Computed values

compound  symmetry  method  remark  electron affinity (semilocal DFT) [eV]  semilocal ionization energy [eV]
TbSeO₃F (1 0 0)  P2₁/m  r²SCAN  about 0.5 eV more on a face of like energy; 4f levels left out  2.89  7.47